Calculated properties

Calculations on N substituting for O, with H added, near the a-HfO$_2$/a-InGaZn$_4$O$_7$ interface (at a depth of 2.7 Å in amorphous InGaZn$_4$O$_7$ from interface 1) with TASK (remark: one site in one model; shallow levels aren't counted; the passivant doesn't stay bonded at the defect; includes a wider rearrangement of the stack) yield an energetically favored charge state with the Fermi level at the top of the valence band of amorphous InGaZn$_4$O$_7$ of 4 e and a q(E$_F$ = E$_{CBM}$), a-InGaZn$_4$O$_7$ of 0.00 e.
Calculations on a vacant O site with 2 N occupying 2 adjacent O sites, near the amorphous Al$_2$O$_3$/amorphous InGaZn$_4$O$_7$ interface (at a depth of 0.2 Å in amorphous Al$_2$O$_3$ from interface 1) with HSE06 (remark: one site in one model; shallow levels aren't counted; includes a wider rearrangement of the stack) yield an energetically favored charge state with the Fermi level at the top of the valence band of amorphous InGaZn$_4$O$_7$ of 4 e and a q(E$_F$ = E$_{CBM}$), a-InGaZn$_4$O$_7$ of 0.00 e.